Relaxed structures from a DFT study of Co substituting for Ti at the coincidence interface of C54 TiSi2(001) with Ta-terminated WC-type TaN(0001)

They can include metastable forms and reference structures, such as a clean host or a free molecule. Learned potentials proposed many of the starting structures, and made any amorphous part.

A periodic cell (CoN57Si84Ta76Ti41, net moment 2.3 μB), relaxed in r2SCAN with the first 59 atoms held:
259
Lattice="11.873 4.1324 0 2.3153 12.3972 0 0.4343 0.3208 24.1686" pbc="T T T"
Si 9.677 5.184 0.043
Si 1.862 6.778 0.019
Si 11.534 9.243 0.044
Si 6.886 9.517 0.03
Si 9.254 13.651 0
Si 4.654 2.365 0.056
Si 4.646 5.151 0.074
Si 6.914 6.719 0.055
Si 11.966 6.687 0.053
Ti 7.105 4.066 0.214
Ti 4.449 7.797 0.209
Si 2.211 9.549 0.192
Ti 6.93 12.13 0.25
Si 11.642 14.684 0.176
Ti 2.358 3.856 0.275
Ti 9.185 8.05 0.252
Ti 11.47 12.011 0.262
Ti 2.332 12.211 0.251
Si 2.337 1.17 0.476
Si 9.191 10.695 0.472
N 4.454 2.196 20.539
N 1.575 2.393 20.547
N 8.96 4.377 20.502
N 6.085 4.59 20.497
N 3.201 4.788 20.518
N 10.556 6.762 20.51
N 7.686 6.989 20.485
N 4.837 7.207 20.481
N 1.982 7.398 20.511
N 12.201 9.172 20.499
N 9.325 9.377 20.541
N 6.466 9.595 20.469
N 3.54 9.807 20.475
N 8.063 11.978 20.526
N 5.159 12.203 20.525
N 12.563 14.166 20.527
N 9.671 14.342 20.477
N 14.159 16.542 20.509
N 10.945 11.767 20.552
Ta 7.452 3.585 21.884
Ta 4.952 8.907 21.865
Ta 6.556 11.261 21.943
Ta 8.157 13.649 21.947
Ta 4.6 3.892 22.011
Ta 1.677 4.059 21.974
Ta 11.893 5.793 21.985
Ta 8.993 6.063 21.969
Ta 6.201 6.26 21.992
Ta 3.402 6.442 21.974
Ta 10.73 8.451 21.969
Ta 7.803 8.623 21.984
Ta 2.095 9.028 22.011
Ta 12.369 10.837 21.98
Ta 3.634 11.432 21.972
Ta 11.091 13.462 21.982
Ta 12.641 15.888 22.016
Ta 2.965 1.464 22.104
Ta 9.436 11.041 22.095
Si 5.025 10.939 24.163
Ti 3.336 5.911 2.226
Ti 8.16 5.916 2.214
Si 8.225 3.174 2.311
Si 0.951 4.536 2.293
Si 5.725 4.511 2.29
Si 10.515 4.491 2.313
Si 5.77 7.318 2.3
Si 10.542 7.29 2.274
Si 3.268 8.649 2.307
Ti 5.695 10.039 2.291
Si 12.836 11.463 2.329
Ti 8.105 14.188 2.315
Ti 1.003 1.805 2.402
Si 3.46 3.146 2.397
Si 8.028 8.688 2.358
Ti 10.489 10.018 2.394
Si 3.392 11.439 2.401
Si 8.076 11.458 2.426
Si 5.735 12.774 2.433
Si 10.408 12.786 2.4
Ti 12.84 14.178 2.378
Si 8.065 4.534 4.438
Ti 10.486 5.908 4.442
Si 8.128 7.282 4.423
Si 5.629 8.634 4.445
Si 0.958 0.384 4.502
Ti 3.359 1.788 4.537
Si 1.015 3.204 4.51
Si 5.774 3.193 4.481
Si 3.295 4.54 4.468
Ti 5.711 5.905 4.457
Si 3.359 7.281 4.452
Si 10.421 8.615 4.484
Ti 3.301 10.02 4.492
Ti 8.05 10.036 4.499
Ti 12.823 10.037 4.468
Si 5.7 11.403 4.496
Si 10.452 11.43 4.494
Si 8.015 12.815 4.511
Si 12.783 12.778 4.487
Ti 10.424 14.204 4.488
Si 12.834 15.571 4.496
Si 6.858 2.466 6.64
Ti 4.51 3.829 6.633
Ti 9.285 3.833 6.621
Si 6.929 5.203 6.618
Si 11.685 5.258 6.607
Si 9.223 6.547 6.554
Si 4.449 6.554 6.607
Ti 6.87 7.95 6.551
Ti 2.112 7.953 6.62
Ti 11.626 7.972 6.632
Si 4.527 9.352 6.623
Si 9.274 9.353 6.583
Si 6.826 10.731 6.602
Si 11.593 10.71 6.587
Ti 4.476 12.094 6.613
Ti 9.235 12.12 6.61
Si 11.638 13.483 6.589
Si 13.944 14.836 6.625
Si 2.093 2.469 6.663
Si 2.166 5.229 6.651
Si 6.902 13.498 6.657
Si 6.794 9.354 8.646
Si 2.201 1.058 8.735
Si 6.789 6.591 8.693
Ti 9.256 7.936 8.663
Si 11.595 9.4 8.748
Si 9.143 10.691 8.679
Ti 11.535 12.096 8.701
Si 11.546 14.781 8.737
Ti 13.948 16.268 8.723
Si 4.471 2.437 8.796
Si 4.548 5.231 8.779
Si 9.293 5.214 8.759
Si 1.989 6.611 8.804
Si 11.595 6.6 8.793
Ti 4.449 7.944 8.782
Si 2.141 9.357 8.798
Si 4.365 10.696 8.757
Ti 6.817 12.079 8.805
Si 9.279 13.516 8.771
Ti 2.093 3.849 8.871
Ti 6.949 3.828 8.868
Si 7.955 8.625 10.574
Co 12.757 14.138 10.628
Ti 1.067 1.685 10.823
Ti 7.965 5.933 10.806
Ti 10.243 9.948 10.815
Ti 5.651 9.997 10.845
Ti 3.167 5.672 10.855
Si 2.893 11.219 10.876
Si 12.695 11.805 10.933
Si 10.177 12.571 10.909
Ti 8.065 14.303 10.875
Si 3.348 3.051 11.02
Si 5.693 4.589 11.003
Si 10.536 4.859 10.996
Si 10.218 7.291 11.027
Si 5.733 7.396 11.025
Si 5.608 12.593 11.039
Si 10.817 15.405 10.999
Si 3.459 8.313 11.086
Si 12.488 8.809 11.057
Si 7.96 11.423 11.071
Ta 7.836 8.649 13.133
Ta 3.003 1.508 13.239
Ta 7.396 3.648 13.233
Ta 4.587 3.857 13.243
Ta 2.059 9.097 13.184
Ta 12.371 10.759 13.22
Ta 3.763 11.52 13.209
Ta 11.071 13.481 13.171
Ta 12.676 15.792 13.181
Ta 1.78 4.058 13.267
Ta 11.94 5.826 13.297
Ta 9.126 6.046 13.26
Ta 6.208 6.211 13.253
Ta 3.352 6.524 13.348
Ta 10.752 8.452 13.277
Ta 4.956 8.864 13.299
Ta 9.477 11.069 13.273
Ta 6.565 11.257 13.311
Ta 8.181 13.594 13.368
N 1.602 2.406 14.738
N 8.977 4.357 14.686
N 6.086 4.585 14.738
N 3.23 4.818 14.749
N 10.592 6.785 14.748
N 7.725 6.982 14.687
N 1.944 7.438 14.724
N 12.246 9.139 14.737
N 9.339 9.379 14.696
N 6.467 9.586 14.713
N 3.567 9.824 14.703
N 10.966 11.772 14.696
N 5.197 12.221 14.741
N 12.569 14.155 14.682
N 9.695 14.375 14.721
N 14.173 16.544 14.694
N 4.49 2.192 14.753
N 4.863 7.2 14.757
N 8.073 11.955 14.781
Ta 7.84 8.646 16.142
Ta 2.073 9.089 16.145
Ta 11.068 13.429 16.145
Ta 12.675 15.826 16.138
Ta 2.983 1.471 16.181
Ta 7.485 3.642 16.15
Ta 4.599 3.861 16.178
Ta 1.722 4.076 16.177
Ta 11.973 5.82 16.172
Ta 9.096 6.037 16.155
Ta 6.222 6.257 16.162
Ta 3.338 6.477 16.181
Ta 10.715 8.432 16.171
Ta 4.955 8.87 16.163
Ta 12.333 10.827 16.159
Ta 9.456 11.035 16.175
Ta 6.57 11.255 16.18
Ta 3.682 11.48 16.152
Ta 8.185 13.646 16.19
N 4.475 2.192 17.636
N 1.597 2.409 17.634
N 8.979 4.366 17.602
N 6.097 4.584 17.613
N 3.215 4.802 17.628
N 10.589 6.763 17.619
N 7.715 6.983 17.607
N 4.836 7.198 17.612
N 1.951 7.421 17.616
N 12.211 9.158 17.622
N 9.331 9.375 17.619
N 6.456 9.59 17.609
N 3.561 9.814 17.603
N 10.95 11.766 17.617
N 8.07 11.977 17.631
N 5.176 12.205 17.625
N 12.56 14.158 17.603
N 9.686 14.369 17.614
N 14.166 16.547 17.611
Ta 4.947 8.869 19.044
Ta 2.969 1.468 19.1
Ta 7.474 3.639 19.051
Ta 4.589 3.856 19.08
Ta 1.708 4.076 19.082
Ta 11.96 5.819 19.078
Ta 9.087 6.037 19.062
Ta 6.207 6.253 19.058
Ta 3.332 6.467 19.07
Ta 10.704 8.434 19.075
Ta 7.831 8.654 19.059
Ta 2.063 9.084 19.064
Ta 12.327 10.823 19.074
Ta 9.45 11.039 19.095
Ta 6.562 11.26 19.069
Ta 3.673 11.478 19.064
Ta 11.061 13.426 19.068
Ta 8.175 13.643 19.075
Ta 12.667 15.82 19.065

A periodic cell (CoN57Si84Ta76Ti41, net moment 1.9 μB), relaxed in r2SCAN with the first 59 atoms held:
259
Lattice="11.873 4.1324 0 2.3153 12.3972 0 0.4343 0.3208 24.1686" pbc="T T T"
Si 9.677 5.184 0.043
Si 1.862 6.778 0.019
Si 11.534 9.243 0.044
Si 6.886 9.517 0.03
Si 9.254 13.651 0
Si 4.654 2.365 0.056
Si 4.646 5.151 0.074
Si 6.914 6.719 0.055
Si 11.966 6.687 0.053
Ti 7.105 4.066 0.214
Ti 4.449 7.797 0.209
Si 2.211 9.549 0.192
Ti 6.93 12.13 0.25
Si 11.642 14.684 0.176
Ti 2.358 3.856 0.275
Ti 9.185 8.05 0.252
Ti 11.47 12.011 0.262
Ti 2.332 12.211 0.251
Si 2.337 1.17 0.476
Si 9.191 10.695 0.472
N 4.454 2.196 20.539
N 1.575 2.393 20.547
N 8.96 4.377 20.502
N 6.085 4.59 20.497
N 3.201 4.788 20.518
N 10.556 6.762 20.51
N 7.686 6.989 20.485
N 4.837 7.207 20.481
N 1.982 7.398 20.511
N 12.201 9.172 20.499
N 9.325 9.377 20.541
N 6.466 9.595 20.469
N 3.54 9.807 20.475
N 8.063 11.978 20.526
N 5.159 12.203 20.525
N 12.563 14.166 20.527
N 9.671 14.342 20.477
N 14.159 16.542 20.509
N 10.945 11.767 20.552
Ta 7.452 3.585 21.884
Ta 4.952 8.907 21.865
Ta 6.556 11.261 21.943
Ta 8.157 13.649 21.947
Ta 4.6 3.892 22.011
Ta 1.677 4.059 21.974
Ta 11.893 5.793 21.985
Ta 8.993 6.063 21.969
Ta 6.201 6.26 21.992
Ta 3.402 6.442 21.974
Ta 10.73 8.451 21.969
Ta 7.803 8.623 21.984
Ta 2.095 9.028 22.011
Ta 12.369 10.837 21.98
Ta 3.634 11.432 21.972
Ta 11.091 13.462 21.982
Ta 12.641 15.888 22.016
Ta 2.965 1.464 22.104
Ta 9.436 11.041 22.095
Si 5.025 10.939 24.163
Ti 3.381 5.939 2.225
Ti 8.206 5.955 2.218
Si 8.278 3.212 2.305
Si 5.774 4.545 2.299
Si 10.565 4.535 2.317
Si 0.994 4.574 2.301
Si 5.818 7.348 2.29
Si 10.589 7.33 2.27
Si 3.317 8.679 2.306
Ti 5.749 10.075 2.292
Si 12.881 11.499 2.321
Ti 8.158 14.22 2.317
Ti 1.048 1.849 2.399
Si 3.513 3.178 2.384
Si 8.081 8.725 2.377
Ti 10.535 10.056 2.397
Si 3.448 11.476 2.377
Si 8.123 11.496 2.43
Si 5.783 12.811 2.435
Si 10.459 12.821 2.415
Ti 12.892 14.216 2.372
Si 8.175 4.579 4.442
Ti 10.592 5.957 4.447
Si 3.483 7.319 4.433
Si 8.245 7.325 4.444
Si 5.767 8.668 4.443
Si 1.073 0.428 4.482
Ti 3.477 1.829 4.533
Si 1.127 3.249 4.506
Si 5.899 3.232 4.484
Si 3.42 4.575 4.464
Ti 5.83 5.947 4.457
Si 10.525 8.658 4.503
Ti 3.428 10.059 4.467
Ti 8.178 10.075 4.521
Ti 12.941 10.084 4.468
Si 5.839 11.439 4.496
Si 10.572 11.479 4.502
Si 12.9 12.829 4.483
Si 8.142 12.855 4.526
Ti 10.542 14.249 4.491
Si 12.94 15.61 4.479
Ti 4.662 3.898 6.633
Ti 9.42 3.901 6.611
Si 2.316 5.27 6.631
Si 7.078 5.276 6.624
Si 11.826 5.318 6.573
Si 4.597 6.623 6.608
Si 9.367 6.608 6.602
Ti 2.268 8 6.589
Ti 7.027 8.031 6.581
Ti 11.763 8.036 6.645
Si 4.677 9.385 6.573
Si 9.437 9.42 6.639
Si 2.236 10.773 6.573
Si 6.981 10.768 6.647
Si 11.735 10.771 6.599
Ti 4.633 12.175 6.582
Ti 9.392 12.172 6.638
Si 11.782 13.547 6.584
Si 2.242 2.536 6.655
Si 7.004 2.511 6.654
Si 7.046 13.568 6.651
Si 4.717 10.751 8.64
Si 2.396 1.137 8.719
Si 6.985 6.671 8.703
Ti 9.433 7.991 8.745
Si 2.349 9.431 8.666
Si 11.844 9.481 8.75
Ti 11.846 12.17 8.707
Si 11.762 14.88 8.741
Ti 14.12 16.315 8.662
Si 4.66 2.503 8.811
Si 4.729 5.302 8.764
Si 9.472 5.258 8.801
Si 2.235 6.614 8.765
Si 11.768 6.639 8.769
Ti 4.684 8.042 8.784
Si 7.15 9.42 8.758
Si 9.356 10.774 8.804
Ti 7.049 12.176 8.793
Si 9.506 13.525 8.802
Ti 2.244 3.908 8.871
Ti 7.096 3.893 8.859
Co 10.635 10.172 10.607
Si 3.548 11.472 10.567
Ti 1.224 1.823 10.817
Ti 8.105 6.118 10.818
Ti 5.859 10.111 10.838
Ti 13.086 14.272 10.802
Ti 3.481 5.814 10.857
Si 8.657 8.964 10.924
Si 13.197 11.653 10.922
Si 10.643 12.502 10.914
Ti 8.373 14.446 10.87
Si 3.507 3.135 10.997
Si 8.578 3.153 11.035
Si 10.939 4.516 11.041
Si 5.85 4.678 11.028
Si 10.549 6.948 11.028
Si 5.818 7.524 11.036
Si 12.542 8.88 11.017
Si 5.768 12.72 11.03
Si 3.517 8.709 11.061
Si 8.041 11.794 11.097
Ta 3.651 11.471 13.122
Ta 2.968 1.517 13.243
Ta 4.586 3.874 13.244
Ta 1.747 4.059 13.246
Ta 6.164 6.223 13.237
Ta 10.68 8.451 13.191
Ta 7.716 8.594 13.222
Ta 12.272 10.778 13.185
Ta 9.442 11.002 13.18
Ta 10.998 13.494 13.217
Ta 7.384 3.665 13.261
Ta 11.93 5.808 13.278
Ta 9.106 6.036 13.29
Ta 4.916 8.865 13.297
Ta 2.003 9.043 13.265
Ta 6.515 11.252 13.31
Ta 12.595 15.787 13.265
Ta 3.276 6.512 13.363
Ta 8.131 13.568 13.35
N 4.458 2.197 14.744
N 1.569 2.404 14.724
N 8.931 4.36 14.733
N 6.059 4.587 14.745
N 3.193 4.81 14.745
N 10.571 6.782 14.733
N 7.69 6.959 14.717
N 12.198 9.136 14.69
N 9.289 9.358 14.681
N 6.411 9.589 14.739
N 3.526 9.814 14.709
N 10.906 11.761 14.68
N 5.139 12.204 14.705
N 12.527 14.144 14.725
N 9.636 14.373 14.731
N 14.141 16.536 14.696
N 4.811 7.186 14.753
N 1.887 7.412 14.752
N 8.046 11.942 14.754
Ta 10.686 8.427 16.146
Ta 3.652 11.474 16.142
Ta 2.953 1.466 16.171
Ta 7.452 3.637 16.166
Ta 4.567 3.855 16.177
Ta 1.69 4.073 16.164
Ta 11.948 5.816 16.165
Ta 9.071 6.034 16.166
Ta 6.19 6.252 16.168
Ta 3.301 6.468 16.184
Ta 7.808 8.641 16.152
Ta 4.92 8.863 16.167
Ta 2.035 9.079 16.166
Ta 12.29 10.816 16.151
Ta 9.421 11.026 16.152
Ta 6.537 11.252 16.173
Ta 11.03 13.421 16.157
Ta 8.152 13.639 16.184
Ta 12.645 15.819 16.163
N 4.453 2.189 17.632
N 1.577 2.407 17.626
N 8.957 4.365 17.614
N 6.073 4.581 17.617
N 3.191 4.796 17.626
N 10.572 6.763 17.615
N 7.694 6.979 17.613
N 4.812 7.193 17.615
N 1.925 7.411 17.62
N 12.186 9.151 17.612
N 9.312 9.372 17.61
N 6.432 9.589 17.61
N 3.54 9.811 17.605
N 10.922 11.756 17.615
N 8.049 11.971 17.623
N 5.154 12.202 17.618
N 12.536 14.152 17.617
N 9.659 14.364 17.618
N 14.151 16.545 17.612
Ta 4.935 8.867 19.045
Ta 2.958 1.466 19.096
Ta 7.461 3.637 19.056
Ta 4.577 3.854 19.08
Ta 1.696 4.074 19.078
Ta 11.95 5.818 19.076
Ta 9.077 6.036 19.065
Ta 6.196 6.251 19.06
Ta 3.319 6.464 19.072
Ta 10.693 8.432 19.069
Ta 7.821 8.653 19.059
Ta 2.052 9.08 19.07
Ta 12.313 10.819 19.072
Ta 9.437 11.036 19.089
Ta 6.55 11.259 19.066
Ta 3.663 11.476 19.062
Ta 11.048 13.421 19.071
Ta 8.162 13.64 19.073
Ta 12.657 15.819 19.072

A periodic cell (CoN57Si84Ta76Ti41, net moment 1.1 μB), relaxed in r2SCAN with the first 59 atoms held:
259
Lattice="11.873 4.1324 0 2.3153 12.3972 0 0.4343 0.3208 24.1686" pbc="T T T"
Si 9.677 5.184 0.043
Si 1.862 6.778 0.019
Si 11.534 9.243 0.044
Si 6.886 9.517 0.03
Si 9.254 13.651 0
Si 4.654 2.365 0.056
Si 4.646 5.151 0.074
Si 6.914 6.719 0.055
Si 11.966 6.687 0.053
Ti 7.105 4.066 0.214
Ti 4.449 7.797 0.209
Si 2.211 9.549 0.192
Ti 6.93 12.13 0.25
Si 11.642 14.684 0.176
Ti 2.358 3.856 0.275
Ti 9.185 8.05 0.252
Ti 11.47 12.011 0.262
Ti 2.332 12.211 0.251
Si 2.337 1.17 0.476
Si 9.191 10.695 0.472
N 4.454 2.196 20.539
N 1.575 2.393 20.547
N 8.96 4.377 20.502
N 6.085 4.59 20.497
N 3.201 4.788 20.518
N 10.556 6.762 20.51
N 7.686 6.989 20.485
N 4.837 7.207 20.481
N 1.982 7.398 20.511
N 12.201 9.172 20.499
N 9.325 9.377 20.541
N 6.466 9.595 20.469
N 3.54 9.807 20.475
N 8.063 11.978 20.526
N 5.159 12.203 20.525
N 12.563 14.166 20.527
N 9.671 14.342 20.477
N 14.159 16.542 20.509
N 10.945 11.767 20.552
Ta 7.452 3.585 21.884
Ta 4.952 8.907 21.865
Ta 6.556 11.261 21.943
Ta 8.157 13.649 21.947
Ta 4.6 3.892 22.011
Ta 1.677 4.059 21.974
Ta 11.893 5.793 21.985
Ta 8.993 6.063 21.969
Ta 6.201 6.26 21.992
Ta 3.402 6.442 21.974
Ta 10.73 8.451 21.969
Ta 7.803 8.623 21.984
Ta 2.095 9.028 22.011
Ta 12.369 10.837 21.98
Ta 3.634 11.432 21.972
Ta 11.091 13.462 21.982
Ta 12.641 15.888 22.016
Ta 2.965 1.464 22.104
Ta 9.436 11.041 22.095
Si 5.025 10.939 24.163
Ti 3.363 5.915 2.221
Ti 8.186 5.926 2.204
Si 8.252 3.181 2.295
Si 0.977 4.547 2.303
Si 5.753 4.522 2.284
Si 10.545 4.502 2.31
Si 5.794 7.319 2.283
Si 10.571 7.295 2.26
Si 3.292 8.651 2.304
Ti 5.726 10.047 2.284
Si 12.863 11.467 2.325
Ti 8.132 14.196 2.3
Ti 1.028 1.817 2.398
Si 3.488 3.15 2.387
Si 8.056 8.695 2.358
Ti 10.515 10.02 2.384
Si 3.427 11.447 2.377
Si 8.097 11.466 2.417
Si 5.76 12.783 2.427
Si 10.431 12.79 2.39
Ti 12.868 14.183 2.372
Si 8.136 4.544 4.414
Ti 5.78 5.915 4.436
Ti 10.562 5.918 4.433
Si 3.432 7.288 4.44
Si 8.207 7.292 4.41
Si 5.723 8.632 4.424
Ti 3.436 1.79 4.528
Si 1.09 3.213 4.507
Si 5.841 3.204 4.451
Si 3.373 4.54 4.463
Si 10.51 8.617 4.479
Ti 3.38 10.023 4.464
Ti 8.134 10.038 4.483
Ti 12.903 10.046 4.479
Si 5.791 11.405 4.483
Si 10.549 11.433 4.474
Si 3.349 12.784 4.48
Si 8.095 12.829 4.487
Si 12.858 12.784 4.489
Ti 10.513 14.209 4.459
Si 12.909 15.577 4.477
Ti 6.971 7.962 6.549
Si 4.615 9.291 6.547
Si 6.966 2.486 6.56
Ti 4.617 3.824 6.626
Ti 9.356 3.841 6.587
Si 2.269 5.2 6.639
Si 7.018 5.258 6.577
Si 11.791 5.271 6.579
Si 4.529 6.544 6.609
Si 9.314 6.553 6.558
Ti 2.191 7.935 6.618
Ti 11.719 7.979 6.649
Si 9.372 9.336 6.557
Si 2.172 10.712 6.58
Si 6.931 10.703 6.601
Si 11.668 10.719 6.621
Ti 4.592 12.114 6.576
Ti 9.322 12.098 6.556
Si 6.992 13.489 6.647
Si 11.706 13.497 6.594
Si 2.195 2.474 6.656
Si 4.65 10.639 8.597
Si 9.307 10.692 8.613
Si 9.364 13.5 8.575
Si 2.398 1.065 8.696
Ti 7.056 3.906 8.725
Si 9.489 5.235 8.727
Si 6.846 6.609 8.719
Ti 9.356 7.927 8.669
Si 7.028 9.303 8.695
Si 2.244 9.38 8.704
Si 11.652 14.862 8.731
Ti 14.084 16.265 8.668
Si 4.763 2.404 8.835
Si 4.71 5.233 8.783
Si 2.115 6.535 8.794
Si 11.684 6.574 8.819
Ti 4.549 7.96 8.775
Si 11.698 9.398 8.799
Ti 7.002 12.056 8.793
Ti 11.72 12.131 8.764
Ti 2.254 3.81 8.865
Co 8.188 5.934 10.407
Si 3.569 11.4 10.523
Si 7.879 8.163 10.713
Ti 1.31 1.786 10.812
Ti 10.04 9.774 10.803
Ti 5.847 9.947 10.824
Ti 12.882 14.255 10.821
Ti 8.962 14.483 10.814
Ti 3.258 5.466 10.867
Si 3.758 2.848 11.044
Si 6.049 4.698 11.012
Si 10.256 7.087 10.991
Si 13.28 11.594 10.962
Si 8.69 3.827 11.088
Si 11.161 4.429 11.132
Si 5.182 7.327 11.123
Si 12.449 8.74 11.072
Si 3.417 9.011 11.124
Si 8.14 11.828 11.142
Si 5.676 12.526 11.134
Si 10.842 12.211 11.165
Ta 3.641 11.472 13.12
Ta 4.592 3.88 13.242
Ta 9.038 6.027 13.176
Ta 6.21 6.27 13.213
Ta 10.714 8.433 13.245
Ta 7.826 8.709 13.214
Ta 12.307 10.79 13.213
Ta 2.945 1.503 13.285
Ta 7.408 3.636 13.302
Ta 1.762 4.058 13.277
Ta 11.917 5.825 13.258
Ta 3.326 6.531 13.315
Ta 4.938 8.892 13.319
Ta 1.992 9.068 13.305
Ta 9.449 11.072 13.288
Ta 6.534 11.275 13.315
Ta 11.023 13.489 13.311
Ta 8.133 13.627 13.296
Ta 12.599 15.809 13.314
N 4.453 2.213 14.744
N 1.568 2.408 14.739
N 8.936 4.38 14.737
N 6.068 4.607 14.736
N 3.214 4.826 14.732
N 10.548 6.772 14.709
N 7.708 6.996 14.69
N 4.835 7.205 14.741
N 12.219 9.14 14.717
N 9.327 9.387 14.713
N 6.441 9.604 14.742
N 3.535 9.826 14.72
N 10.938 11.775 14.739
N 5.14 12.208 14.715
N 14.148 16.55 14.706
N 1.917 7.415 14.753
N 8.053 11.983 14.762
N 12.533 14.161 14.771
N 9.63 14.382 14.754
Ta 9.073 6.046 16.148
Ta 2.957 1.475 16.181
Ta 7.456 3.653 16.178
Ta 4.577 3.869 16.174
Ta 1.701 4.081 16.173
Ta 11.949 5.823 16.163
Ta 6.204 6.265 16.157
Ta 3.319 6.477 16.177
Ta 10.696 8.432 16.161
Ta 7.821 8.654 16.154
Ta 4.935 8.873 16.17
Ta 2.048 9.087 16.182
Ta 12.311 10.822 16.171
Ta 9.434 11.042 16.185
Ta 6.546 11.265 16.178
Ta 3.658 11.482 16.15
Ta 11.039 13.433 16.19
Ta 8.154 13.654 16.184
Ta 12.651 15.832 16.182
N 4.457 2.197 17.633
N 1.58 2.412 17.631
N 8.96 4.377 17.617
N 6.077 4.593 17.618
N 3.2 4.804 17.626
N 10.574 6.767 17.613
N 7.701 6.986 17.608
N 4.823 7.2 17.612
N 1.938 7.415 17.626
N 12.196 9.156 17.622
N 9.319 9.377 17.622
N 6.441 9.596 17.613
N 3.549 9.818 17.612
N 10.932 11.762 17.633
N 8.052 11.983 17.63
N 5.158 12.207 17.623
N 12.544 14.159 17.633
N 9.659 14.372 17.629
N 14.156 16.554 17.618
Ta 4.94 8.87 19.046
Ta 2.96 1.47 19.099
Ta 7.463 3.643 19.059
Ta 4.58 3.859 19.079
Ta 1.701 4.077 19.081
Ta 11.952 5.822 19.077
Ta 9.079 6.041 19.063
Ta 6.199 6.256 19.058
Ta 3.325 6.467 19.071
Ta 10.697 8.434 19.073
Ta 7.824 8.656 19.061
Ta 2.057 9.083 19.076
Ta 12.319 10.821 19.079
Ta 9.44 11.04 19.098
Ta 6.553 11.263 19.069
Ta 3.666 11.48 19.065
Ta 11.051 13.425 19.082
Ta 8.163 13.645 19.077
Ta 12.659 15.825 19.078
